rock-salt CaO (space group #225), +3.6% (001) biaxial strain
functional: PBEsol
volumetric mass density: 3.240 g/cm³
mean nearest-neighbour (NN) spacing: 2.348 Å
distance from oxygen to the closest atom in its first coordination shell: 2.348 Å
longest O bond length in the first coordination shell: 2.474 Å
out-of-plane strain normal to (001): -1.689 %
experiment: unstrained CaO (Fm-3m): density 3.3 g/cm³ (298 K)